Simulation summary

Formula, Symmetry, System, Functional, Remark, Result
hydrogenated amorphous silicon carbide (SiC:H) with 42% H (modelled as Si40C44H60), -, "one Xe atom, at one cell's bottleneck, centred 1.04 Å from the nearest atom of the undisturbed glass, closest contact Xe to H 2.36 Å, at the transition state", r2SCAN+rVV10, "the glass is a bond-switching model; the top is approximate, as no saddle converged", Bader effective charge of xenon 0.04 e; largest shift in position of a host atom 1.59 angstrom; deformation energy of the glass 2.52 eV
amorphous InGaZnO4 of low density (4.75 g/cm³), -, "In atom (bonded to 5 O; 3.01 Å from the defect) at interstitial H (charge -1; as a hydroxyl; nearest metals Ga at 2.4 Å, In at 2.5 Å, Zn at 2.7 Å, In at 2.9 Å and In at 3.0 Å)", r²SCAN, "such values missed their lab check, which had only other elements; a learned potential made the glass; metals trap two of the electrons, and in HSE06 such forms are almost never as stable as charge +1", ¹¹⁵In quadrupole coupling C_Q (eQV_zz/h) 302 MHz; η (EFG) 0.82
non-crystalline In–Ga–Zn oxide with [In]:[Ga]:[Zn] = 1:2:1, -, "Ga atom (neighbours O at 1.82, 1.85, 1.89 and 2.02 Å; nearest metal Ga at 2.80 Å; 2.25 Å from the defect) at an O vacancy (charge +2; the missing O was bonded to 2 Ga and 1 Zn; nearest metals Zn at 2.2 Å, Ga at 2.3 Å, Ga at 2.6 Å, Zn at 3.3 Å and Zn at 3.5 Å)", r²SCAN, such values missed their lab check; a learned potential made the glass, ⁷¹Ga quadrupolar coupling constant C_Q 51.5 MHz; η (EFG) 0.38
bixbyite In2O3, -, "Sc_In center, indium site of C2 point symmetry, uncharged, [defect] = 1 × 10²⁶ m⁻³", PBEsol (partly with r2SCAN force constants) + T-matrix and Boltzmann transport, the same calculation in r2SCAN missed its lab check, LTC at room temperature with the defect modelled solely by its mass difference ΔM 12.4 W/(m K); lattice thermal conductivity at room temperature with defect scattering from force-constant changes only 12.7 W/(m K)
the gas-phase ion-pair formation e⁻ + In(OMe)2 → In(OMe)⁺ + OCH3⁻ + e⁻, -, -, r2SCAN-D4//ωB97X-D3(BJ), not checked against measurements, thermodynamic threshold energy at 0 K 8.04 eV
m-HfO2(001)/a-SiO2 heterostructure, -, O atom (bonded to 4 Hf at 2.07 to 2.79 Å; 1.9 Å from the defect's centre; 2.2 Å into the monoclinic HfO2 from the interface) at an O vacancy (charge +2; 1.5 Å into the monoclinic HfO2 from the interface) in a stack, HSE06 ΔSCF, atoms' shifts narrowly missed their lab check; one small model of the interface, ΔEB(O 1s) relative to the average inside defect-free monoclinic HfO2 1.27 eV
the reaction SiH2I* → SiH2* + I* on Si/Ti-terminated C54-TiSi2(131) (axes a < b < c), -, -, r2SCAN+rVV10//rev-vdW-DF2, not checked against measurements, ΔrE for separately adsorbed species -0.92 eV
α-quartz GeO2, -, "Al_Ge center, most stable configuration of each charge state", DD-r2SCAN, the supercell may bias an open shell's anisotropy; not checked against measurements, "slope of defect formation energy vs. (001) biaxial tensile strain, charge state +1, Fermi level at VBM -12 meV/%; dE_f/dε for uniaxial stress ∥ [100] (ε > 0 in tension, q = +1, EF = E_VBM, min. over orientations) -4 meV/%; maximum strain derivative of the defect formation energy over orientations, uniaxial tension along [100], charge state +1, Fermi level at the VBM -4 meV/%"
non-crystalline In–Ga–Zn oxide with [In]:[Ga]:[Zn] = 1:1:2, -, "O atom (bonded to 1 In, 1 Ga and 2 Zn; 3.56 Å from the defect) at an O vacancy holding two H (charge +2; as one H on metal and a hydroxyl; the missing O was bonded to 2 In and 2 Zn; nearest metals In at 2.0 Å, Zn at 2.5 Å, In at 2.8 Å, Zn at 3.1 Å and Zn at 3.5 Å)", LAK on r2SCAN geometries, such values missed their lab check; a learned potential made the glass, ¹⁷O quadrupolar coupling constant C_Q -1.96 MHz
"V_O defect in amorphous Ga-Zn oxide, Ga/Zn = 1/1", -, "structure 7, 162 atoms per cell, EF = EC, μ = ½E(O2)", DD-PBE0, a learned potential made the glass; not checked against measurements, "formation energy of the most stable site plus percolation barrier for migration, charge +2 6.25 eV"
non-crystalline In–Ga–Zn oxide with [In]:[Ga]:[Zn] = 5:1:6, -, "Ga atom (bonded to 4 O; 2.85 Å from the defect) at interstitial H (charge -1; as a hydroxyl; nearest metals In at 2.6 Å, In at 2.7 Å, In at 2.7 Å, Zn at 2.8 Å and Ga at 2.9 Å)", HSE06 on r2SCAN geometries, "such values missed their lab check; a learned potential made the glass; metals trap two of the electrons, and in HSE06 such forms are almost never as stable as charge +1; includes a lasting rearrangement of the glass", ⁷¹Ga quadrupolar coupling constant C_Q 23.2 MHz
neutral Mg atom interacting with a neutral Ir atom in vacuum, -, "lowest-energy electronic solution found, vs. two non-interacting atoms", scalar-relativistic CCSD(T), "not checked against measurements; lacks spin-orbit coupling, which matters here; less sure, as one determinant describes the pair poorly", interaction potential at an internuclear distance of 1.8 Å 2.146 eV
reaction Ti(CH3CH(CH3)O)2(NH3)* → Ti(CH3CH(CH3)O)2(NH2)* + H* on N/Ti-terminated TiN(100), -, -, harmonic transition-state theory on r2SCAN+rVV10//rev-vdW-DF2, "the same calculation in rev-vdW-DF2 missed its lab check on barriers; the barrier may be too low, as DFT didn't follow the whole path", "log10(k1/s⁻¹), forward step, T = 200 °C 9.0; log10(k1/s⁻¹), forward step, T = 300 °C 9.5; log10(k1/s⁻¹), forward step, T = 400 °C 9.9; log₁₀(k_−1/s⁻¹), reverse step, per site with θ = 1 for each reacting adsorbate, T = 300 °C 4.2"
otherwise Cl-covered Si(001)-2×1, -, "reaction Si4H10(g) → Si2H5* + Si2H5* (dissociative adsorption) at the two atoms of one dimer (bare Si and bare Si), 2.36 nm² cell", transition-state theory on rev-vdW-DF2//r2SCAN+rVV10, r2SCAN+rVV10 missed its lab check on barriers; a lower path may exist, common logarithm of the rate constant in s⁻¹ for the adsorbed reactant to cross the barrier at 800 °C 9.6; common logarithm of the rate constant in s⁻¹ for the adsorbed reactant to cross the barrier at 1000 °C 10.0
a-Ta2O5 slab with 4.7 surface OH per nm², -, "reaction Ru(tmm)(CO)3 → Ru(tmm)(CO)2* + CO (Ru(tmm)(CO)3 = tricarbonyl(trimethylenemethane)ruthenium) at a full inhibitor layer of (dimethylamino)trimethylsilane (bound by SiMe3(NMe2) + H* → SiC3H9* + C2H7N; 3.9 per nm²), 1.27 nm² supercell, gas pressure 10 Pa", transition-state theory on rev-vdW-DF2//r2SCAN+rVV10, "not checked against measurements; from a constrained structure, not a true saddle; one patch of a glass that a learned potential made; the slab has a lower form; with estimated vibrations", activation energy for reaction out of the adsorbed state from the Arrhenius equation at 250 °C 6.22 eV; log10(k/s⁻¹) from the adsorbed state at 250 °C -47.1; log10 of the reaction probability per surface collision at 250 °C -61.1
NiHCl* + H* → NiCl* + H2* step on the (110) surface of NiAl with mixed Al/Ni termination, -, -, harmonic transition-state theory on optB88-vdW//rev-vdW-DF2, the same calculation in rev-vdW-DF2 missed its lab check on barriers, "log10 of the forward rate constant in site⁻¹ s⁻¹ at 200 °C and unit coverages 1.7; log10 of the forward rate constant in site⁻¹ s⁻¹ at 300 °C and unit coverages 3.7; log10 of the forward rate constant in site⁻¹ s⁻¹ at 400 °C and unit coverages 5.1; log₁₀(k_−1/s⁻¹), reverse step, per site with θ = 1 for each reacting adsorbate, T = 300 °C 5.4"
bare alpha-Al2O3 (0001), -, "surface Al atom (bonded to 3 O, and to N of the adsorbate; 0.3 Å above the adsorbate-free surface's top heavy atom) beside intact adsorbed N2H4, surface coverage 0.73 nm⁻²", PBEsol ΔSCF on r2SCAN+rVV10 geometries, "its calibration, in a metal, may not carry over", Al 2p3/2 core-electron binding energy (CEBE) from the adsorbate-free substrate's vacuum level on a scale anchored to one measured line 78.21 eV
monoclinic (P21/c) Hf0.5Zr0.5O2 with Zn on 3.12% of the cation sites and compensating vacancies on 1.56% of the O sites, -, "clamped to the polar phase's (111) plane at 0% biaxial strain, in its own lowest orientation, one quasi-random Zr16Hf15ZnO63 cell", HSE06 on r2SCAN+rVV10 geometries, not checked against measurements; the monoclinic phase is strongly distorted, calculated band gap (counting any defect levels) 5.4 eV
an O vacancy near the interface of amorphous Al2O3 on amorphous InGa3Zn2O8, -, "5.0 Å into the amorphous InGa3Zn2O8 from interface 2, at a site bonded to 2 Ga + 2 Zn", HSE06, one site in one model; this method missed its lab check, "isotropic Zn-67 hyperfine coupling constant of the atom with the largest spin density, charge state +1 349.3 MHz"
non-crystalline In–Ga–Zn oxide with [In]:[Ga]:[Zn] = 1:3:6, -, "Zn atom (bonded to 3 O; to 4 O without the defect; 2.29 Å from the defect) at an O vacancy holding two H (charge +2; as one H on metal and a hydroxyl; the missing O was bonded to 1 Ga and 3 Zn; nearest metals Ga at 1.8 Å, Zn at 2.1 Å, Zn at 2.3 Å, Zn at 2.8 Å and Zn at 3.3 Å)", r²SCAN, "not checked against measurements; a learned potential made the glass; the structure isn't a minimum in HSE06; without the cell's charged background, about 0.2 eV higher per unit of positive charge; with the core hole its sign may differ", "Zn 1s binding energy shift without final-state effects, relative to the Zn average in the defect-free film 0.69 eV; initial-state Zn 1s core-level shift (CLS) from the same atom's binding energy in the pristine structure 0.92 eV"
bare Cu(111), -, "S atom (bonded to H, and to 3 Cu of the surface) of intact adsorbed SH, coverage 1.14 per nm²", PBEsol ΔSCF on r2SCAN+rVV10 geometries, -, S 2p3/2 core-level binding energy relative to EF (calibrated against one experimental peak) 162.05 eV
NH3* + O* → NH2* + OH* step on the (110) surface of CoAl with mixed Al/Co termination, -, -, rev-vdW-DF2, this method missed its lab check; a lower minimum lies just before the saddle, activation energy Ea (reference: reactants adsorbed separately) 0.90 eV
*BH2F → *BH2 + *F over Rh(111), -, -, r2SCAN+rVV10//rev-vdW-DF2, not checked against measurements; the slab's lower magnetic state isn't used, ΔrE for separately adsorbed species -1.05 eV
BN, F-43m, "Bi on N's site at the intrinsic stacking fault on (111), charge 0", r²SCAN, not checked against measurements, "ΔE_seg (site adjacent to the fault plane, nearest position, negative = segregation favored) -0.536 eV; Δγ per 1% of sites (dilute random solution estimate) -9.1 mJ/m²"
"Ta(NH3)I2* → TaI2* + NH3* on TaN(10-11) (ε phase, N-term.)", -, -, r2SCAN+rVV10//rev-vdW-DF2, this method puts whole depositions too far uphill, ΔrE for separately adsorbed species -0.21 eV
neutral C atom interacting with a neutral Au atom in vacuum, -, "lowest electronic state found, head-on collision, vs. center-of-mass energy", scalar-relativistic PBE0, not checked against measurements, apsis of the collision at 1000 eV 0.4525 angstrom; apsis of the collision at 3000 eV 0.3008 angstrom
Ca-doped antipolar orthorhombic Pbca Hf0.5Zr0.5O2 with 3.12% Ca on the cation sites and 1.56% charge-compensating O vacancies on the O sites, -, "film constrained in plane to the (001) net of the polar phase, biaxially strained by +3%, own lowest-energy orientation, alloy modeled by one Zr16Hf15CaO63 SQS", r2SCAN+rVV10, -, average Bader charge of Ca 1.59 e; average Bader charge of Hf 2.73 e; average Bader charge of Zr 2.69 e; average Bader charge of O -1.36 e
the gas-phase dissociation OsF3⁺ → OsF2 + F⁺, -, -, ωB97M-V//ωB97X-D3(BJ), not checked against measurements, dissociation energy (T = 0 K) 11.49 eV
GaAl7N8, Cm, "H on N's site, an ordered alloy, on the 4b site with 3 Al + 1 Ga neighbours at a mean 1.90 Å", r2SCAN with HSE06 band edges, -, ZPL energy for hole capture by the 0 charge state 2.89 eV; reorganization energy for hole capture by the q = 0 defect 1.07 eV; avg. phonon energy (h⁺ capture at q = 0) 81 meV; lower bound on the Huang–Rhys factor S for hole capture in charge state 0 13.2; classical activation barrier to radiationless hole capture at a centre of charge 0 0.77 eV; emission FWHM at room temperature for hole capture in charge state 0 0.72 eV
Pt, Fm-3m, "freestanding 1.25-nm-diameter nanowire oriented along the [100] direction, periodic cell of 32 atoms, current parallel to the wire, at 300 K", PBEsol + non-self-consistent spin-orbit coupling, not checked against measurements, "ballistic Landauer conductance 10.5 G₀; ballistic conductance per unit cross-sectional area 0.662 ×10¹⁵ S/m²; ballistic conductance per area normalized to the bulk value 0.376; relative conductivity σ/σ_bulk (constant-τ approximation, same τ for both) 0.147"
bare GaN(10-10), -, "surface Ga atom (bonded to 3 N, and to In of the adsorbate; 0.1 Å above the adsorbate-free surface's top heavy atom) beside reacted InMe3 (split into CH3In (on Ga and N), CH3 (on N) and CH3 (on Ga)), coverage 1.01 per nm²", PBEsol ΔSCF on r2SCAN+rVV10 geometries, "its lab check passed, but had no case like this; its calibration, in a metal, may not carry over; other products may be lower", Ga 2p3/2 core-electron binding energy (CEBE) from the adsorbate-free substrate's vacuum level on a scale anchored to one measured line 1121.75 eV
amorphous HfO2 with 6.7 OH per nm², -, "reaction HfCl4 → HfCl3* + Cl* at a full inhibitor layer of butylphosphonic acid (bound by BuPO3H2 + OH* → PC4H10O3* + H2O; 3.3 per nm²), less one molecule per cell,, 1.19 nm² cell, gas at 10 Pa", transition-state theory on ωB97M-V//r2SCAN+rVV10, "not checked against measurements; an unconfirmed saddle; one patch of a glass that a learned potential made; the product can fall back, so it assumes a further step that takes 1 s; with estimated vibrations", "log10 of the net turnover frequency in s⁻¹ at 150 °C, neglecting competing reactions -1.5; log10 of the net turnover frequency in s⁻¹ at 250 °C, neglecting competing reactions -1.1; log10 of the net turnover frequency in s⁻¹ at 350 °C, neglecting competing reactions -0.7"